First-principles data

1. CrIn2S4 (space group Imma): HSE06 density of states within about 0.4 eV of the Fermi energy 0.195 states/eV per atom, spin polarization around the Fermi energy 9.63 %, maximum atom-resolved spin moment 3.228 μB
2. Co<sub>2</sub>Ni<sub>3</sub>Al<sub>2</sub> (space group C2/m), neutral O<sub>i</sub>, 28-atom cell: HSE06 (remark: doubtful: the cells may be in different spin or electronic states, so their differences needn't come from the stated change) density of states within about 0.4 eV of the Fermi energy 0.274 states/eV per atom, spin polarization around the Fermi energy -13.63 %, total spin moment m<sub>s</sub> of the cell 17.89 μB, maximum atom-resolved spin moment 2.022 μB
3. Ca2GaAl (space group Cmcm), neutral Ga-on-Al antisite, 32-atom cell: HISS density of states within about 0.4 eV of the Fermi energy 0.432 states/eV per atom
4. enargite-type Cu<sub>3</sub>SbS<sub>4</sub>, N<sub>S</sub> (site 2 of 3), 1 in 16: r²SCAN+SOC density of states within about 0.4 eV of the Fermi energy 0.308 states/eV per atom
5. ZrMoAl<sub>6</sub> (space group P4/mmm), Hf<sub>Zr</sub>, 1 in 4: r²SCAN density of states within about 0.4 eV of the Fermi energy 0.328 states/eV per atom
6. Sr3Zn3Al (space group P-1): HSE06 density of states within about 0.4 eV of the Fermi energy 0.568 states/eV per atom
7. Sc<sub>5</sub>TeSe<sub>5</sub> (space group P-1): HSE06 density of states within about 0.4 eV of the Fermi energy 0.366 states/eV per atom
8. La<sub>2</sub>BiO<sub>2</sub> (space group I4/mmm): LDA density of states within about 0.4 eV of the Fermi energy 0.171 states/eV per atom